Simulation summary

According to HSE06, SnSi5C2 in Pmm2 (+1.8% shear strain between [010] and [100]) has a density of states N(E) averaged over approximately E_F ± 0.2 eV of 0.198 states/eV per atom.

According to r2SCAN, V2Fe in #139 (same cell size and shape as V2Ru) (remark: doubtful) has a density of states N(E) averaged over approximately E_F ± 0.2 eV of 0.602 states/eV per atom, a mean Fermi speed of 3.871 10⁵ m/s, a DOS spin polarization near E_F of 17.99 %, a Voigt–Reuss–Hill shear modulus of 92.32 GPa, a Hill Young's modulus E_H of 225.3 GPa and a c11 of 279.9 GPa.

According to MS-B86bl, Ti3NbCN2 in #44 has a density of states N(E) averaged over approximately E_F ± 0.2 eV of 0.551 states/eV per atom.

At the PBEsol level, Sc2MnCo3 in #65 shows a density of states N(E) averaged over approximately E_F ± 0.2 eV of 0.461 states/eV per atom, a DOS spin polarization near E_F of 50.40 % and a largest local spin magnetic moment μ_spin of 2.950 μ_B.